CuPt8 in I4/mmm, No. 139 was studied in GFN1-xTB (tight binding), where its elastic constant C44 equals 12.64 GPa, its Voigt-Reuss-Hill Poisson ratio ν_VRH equals 0.458, its speed of sound (longitudinal, polycrystalline) equals 3.321 km/s, its isotropic aggregate VS equals 0.924 km/s and its θD from elastic constants equals 122.4 K. Br6K2Si in I4/m, No. 87 was studied in PET-OMat-S+D3(BJ) (machine-learned potential), where its elastic constant C44 equals 6.21 GPa, its Voigt-Reuss-Hill Poisson ratio ν_VRH equals 0.333, its speed of sound (longitudinal, polycrystalline) equals 2.544 km/s, its isotropic aggregate VS equals 1.273 km/s and its θD from elastic constants equals 137.4 K. Within PBEsol, Na2ZnSiS4 in I-4 (at 2 GPa) is found to have an elastic constant C44 of 21.54 GPa. Ge6NbNi6 in P6/mmm, No. 191 was studied in MACE-MPA-0 (machine-learned potential), where its elastic constant C44 equals 60.36 GPa, its Voigt-Reuss-Hill Poisson ratio ν_VRH equals 0.307, its speed of sound (longitudinal, polycrystalline) equals 5.440 km/s, its isotropic aggregate VS equals 2.870 km/s and its θD from elastic constants equals 401.6 K. RhAl5 in P4/mmm was studied in PET-OMat-S (machine-learned potential), where its elastic constant C44 equals 22.95 GPa, its Voigt-Reuss-Hill Poisson ratio ν_VRH equals 0.332, its speed of sound (longitudinal, polycrystalline) equals 5.769 km/s, its isotropic aggregate VS equals 2.894 km/s and its θD from elastic constants equals 386.6 K. AsCo5Ti in P4/mmm, No. 123 was studied in PET-OMat-S (machine-learned potential), where its elastic constant C44 equals 84.49 GPa, its Voigt-Reuss-Hill Poisson ratio ν_VRH equals 0.350, its speed of sound (longitudinal, polycrystalline) equals 5.368 km/s, its isotropic aggregate VS equals 2.575 km/s and its θD from elastic constants equals 373.4 K. Within PET-OMat-S (machine-learned potential), CrMn8VZr6 in I4/mmm, No. 139 is found to have an elastic constant C44 of 34.92 GPa, a Voigt-Reuss-Hill Poisson ratio ν_VRH of 0.290, a speed of sound (longitudinal, polycrystalline) of 4.728 km/s, an isotropic aggregate VS of 2.571 km/s and a θD from elastic constants of 344.3 K. Within PET-OMat-S (machine-learned potential), CaIn6Sc in P4/mmm, No. 123 is found to have an elastic constant C44 of 21.47 GPa, a Voigt-Reuss-Hill Poisson ratio ν_VRH of 0.315, a speed of sound (longitudinal, polycrystalline) of 3.262 km/s, an isotropic aggregate VS of 1.696 km/s and a θD from elastic constants of 192.8 K. FeGa5Nb in P4/mmm, No. 123 was studied in PET-OMat-S (machine-learned potential), where its elastic constant C44 equals 63.62 GPa, its Voigt-Reuss-Hill Poisson ratio ν_VRH equals 0.287, its speed of sound (longitudinal, polycrystalline) equals 4.979 km/s, its isotropic aggregate VS equals 2.721 km/s and its θD from elastic constants equals 360.0 K. As2In3P in I-4m2, No. 119 was studied in GFN1-xTB (tight binding), where its elastic constant C44 equals 21.38 GPa, its Voigt-Reuss-Hill Poisson ratio ν_VRH equals 0.367, its Vickers hardness (empirical model) equals 2.527 GPa, its speed of sound (longitudinal, polycrystalline) equals 3.883 km/s, its isotropic aggregate VS equals 1.780 km/s and its θD from elastic constants equals 197.8 K. GaN2NiTi4 in P-6m2, No. 187 was studied in PET-OMat-S (machine-learned potential), where its elastic constant C44 equals 76.42 GPa, its Voigt-Reuss-Hill Poisson ratio ν_VRH equals 0.279, its speed of sound (longitudinal, polycrystalline) equals 6.872 km/s, its isotropic aggregate VS equals 3.802 km/s and its θD from elastic constants equals 542.9 K. C2In2TiV3 in P3m1, No. 156 was studied in SevenNet-0 (machine-learned potential), where its elastic constant C44 equals 46.07 GPa, its Voigt-Reuss-Hill Poisson ratio ν_VRH equals 0.349, its speed of sound (longitudinal, polycrystalline) equals 5.486 km/s, its isotropic aggregate VS equals 2.640 km/s and its θD from elastic constants equals 368.3 K. CMg2NZr4 in P-3m1, No. 164 was studied in PET-OMAD-S (machine-learned potential), where its elastic constant C44 equals 35.10 GPa, its Voigt-Reuss-Hill Poisson ratio ν_VRH equals 0.259, its speed of sound (longitudinal, polycrystalline) equals 5.383 km/s, its isotropic aggregate VS equals 3.071 km/s and its θD from elastic constants equals 388.0 K. B2CaS6Y in R-3, No. 148 was studied in SevenNet-0 (machine-learned potential), where its elastic constant C44 equals 14.35 GPa, its Voigt-Reuss-Hill Poisson ratio ν_VRH equals 0.375, its speed of sound (longitudinal, polycrystalline) equals 4.913 km/s, its isotropic aggregate VS equals 2.197 km/s and its θD from elastic constants equals 259.5 K. Ba2CaO6Tc in I4/m, No. 87 was studied in PET-OMat-S (machine-learned potential), where its elastic constant C44 equals 49.88 GPa, its Voigt-Reuss-Hill Poisson ratio ν_VRH equals 0.282, its speed of sound (longitudinal, polycrystalline) equals 5.739 km/s, its isotropic aggregate VS equals 3.162 km/s and its θD from elastic constants equals 425.5 K. La2Dy2Ge2O in I4/mmm was studied in SevenNet-0 (machine-learned potential), where its elastic constant C44 equals 11.77 GPa, its Voigt-Reuss-Hill Poisson ratio ν_VRH equals 0.376, its speed of sound (longitudinal, polycrystalline) equals 3.769 km/s, its isotropic aggregate VS equals 1.682 km/s and its θD from elastic constants equals 194.3 K. FeCo8 in I4/mmm was studied in EAM (force field), where its elastic constant C44 equals 97.65 GPa, its Voigt-Reuss-Hill Poisson ratio ν_VRH equals 0.352, its speed of sound (longitudinal, polycrystalline) equals 5.304 km/s, its isotropic aggregate VS equals 2.534 km/s and its θD from elastic constants equals 379.2 K. BaRh2O6 in P-31m was studied in SevenNet-0 (machine-learned potential), where its elastic constant C44 equals 25.16 GPa, its Voigt-Reuss-Hill Poisson ratio ν_VRH equals 0.387, its speed of sound (longitudinal, polycrystalline) equals 4.573 km/s, its isotropic aggregate VS equals 1.962 km/s and its θD from elastic constants equals 265.2 K. Within Stillinger-Weber (force field), Hg2Se7Zn5 in I-4m2, No. 119 is found to have an elastic constant C44 of 26.32 GPa, a Voigt-Reuss-Hill Poisson ratio ν_VRH of 0.322, a speed of sound (longitudinal, polycrystalline) of 3.851 km/s, an isotropic aggregate VS of 1.973 km/s and a θD from elastic constants of 227.4 K. BrPPo in P3m1, No. 156 was studied in PET-MAD-S 1.6+D3(BJ) (machine-learned potential), where its elastic constant C44 equals 14.04 GPa, its Voigt-Reuss-Hill Poisson ratio ν_VRH equals 0.228, its speed of sound (longitudinal, polycrystalline) equals 2.662 km/s, its isotropic aggregate VS equals 1.580 km/s and its θD from elastic constants equals 169.8 K. Within PET-OMat-S (machine-learned potential), La3Pd2Pt7 in R-3m, No. 166 is found to have an elastic constant C44 of 42.65 GPa, a Voigt-Reuss-Hill Poisson ratio ν_VRH of 0.332, a speed of sound (longitudinal, polycrystalline) of 3.874 km/s, an isotropic aggregate VS of 1.942 km/s and a θD from elastic constants of 240.7 K. Within PET-OMat-S+D3(BJ) (machine-learned potential), BI3 in P6_3/m, No. 176 (external pressure of 8 GPa) is found to have an elastic constant C44 of 3.30 GPa and a Voigt-Reuss-Hill Poisson ratio ν_VRH of 0.378. Ni4Si5V in P3m1, No. 156 was studied in MACE-MPA-0 (machine-learned potential), where its elastic constant C44 equals 61.73 GPa, its Voigt-Reuss-Hill Poisson ratio ν_VRH equals 0.352, its speed of sound (longitudinal, polycrystalline) equals 6.485 km/s, its isotropic aggregate VS equals 3.100 km/s and its θD from elastic constants equals 438.0 K. Within PET-OMat-S+D3(BJ) (machine-learned potential), Al2As5In4P in P3m1, No. 156 is found to have an elastic constant C44 of 24.51 GPa, a Voigt-Reuss-Hill Poisson ratio ν_VRH of 0.296, a Vickers hardness (empirical model) of 4.354 GPa, a speed of sound (longitudinal, polycrystalline) of 4.512 km/s, an isotropic aggregate VS of 2.429 km/s and a θD from elastic constants of 272.5 K. Ir4SiZn3 in I4/mmm, No. 139 was studied in PET-MAD-S 1.6 (machine-learned potential), where its elastic constant C44 equals 105.4 GPa, its Voigt-Reuss-Hill Poisson ratio ν_VRH equals 0.299, its speed of sound (longitudinal, polycrystalline) equals 4.845 km/s, its isotropic aggregate VS equals 2.593 km/s and its θD from elastic constants equals 364.2 K. Measurements on Pd (Fm-3m) find a C44 of 70.8 GPa (fcc, single crystal), a Poisson's ratio of 0.39 (fcc, 298 K, annealed), a longitudinal speed of sound of 4.57 km/s (ultrasonic), a transverse speed of sound of 1900 m/s (fcc) and a Debye temperature of 271 K (calorimetric, low-temperature limit). Pd in Fm-3m was studied in r2SCAN, where its elastic constant C44 equals 72.51 GPa, its Voigt-Reuss-Hill Poisson ratio ν_VRH equals 0.384, its speed of sound (longitudinal, polycrystalline) equals 4.578 km/s, its isotropic aggregate VS equals 1.985 km/s and its θD from elastic constants equals 270.2 K. K2MnF5 in P4/mmm was studied in PET-OMat-S (machine-learned potential) (remark: not the ground state), where its elastic constant C44 equals 2.88 GPa and its Voigt-Reuss-Hill Poisson ratio ν_VRH equals 0.342. Within MACE-MPA-0 (machine-learned potential), La3O6Y in R-3, No. 148 is found to have an elastic constant C44 of 37.08 GPa, a Voigt-Reuss-Hill Poisson ratio ν_VRH of 0.276, a speed of sound (longitudinal, polycrystalline) of 5.062 km/s, an isotropic aggregate VS of 2.815 km/s and a θD from elastic constants of 356.3 K. Within SevenNet-l3i5 (machine-learned potential), GeO2SiSr6 in P4/mmm, No. 123 is found to have an elastic constant C44 of 21.43 GPa, a Voigt-Reuss-Hill Poisson ratio ν_VRH of 0.249, a speed of sound (longitudinal, polycrystalline) of 4.093 km/s, an isotropic aggregate VS of 2.365 km/s and a θD from elastic constants of 263.0 K. Within MACE-MPA-0 (machine-learned potential), Co3FeNi3 in R3m, No. 160 is found to have an elastic constant C44 of 78.99 GPa, a Voigt-Reuss-Hill Poisson ratio ν_VRH of 0.295, a speed of sound (longitudinal, polycrystalline) of 5.997 km/s, an isotropic aggregate VS of 3.233 km/s and a θD from elastic constants of 481.5 K. CaCu6Ga2 in P4/mmm, No. 123 (keeping the CaCu6Si2 lattice) was studied in PET-OMAD-S (machine-learned potential), where its elastic constant C44 equals 65.16 GPa, its Voigt-Reuss-Hill Poisson ratio ν_VRH equals 0.359, its speed of sound (longitudinal, polycrystalline) equals 4.796 km/s, its isotropic aggregate VS equals 2.249 km/s and its θD from elastic constants equals 314.0 K. Hf3LiPtZr3 in R3, No. 146 was studied in PET-OMat-S (machine-learned potential), where its elastic constant C44 equals 28.92 GPa, its Voigt-Reuss-Hill Poisson ratio ν_VRH equals 0.433, its speed of sound (longitudinal, polycrystalline) equals 3.324 km/s, its isotropic aggregate VS equals 1.139 km/s and its θD from elastic constants equals 140.9 K.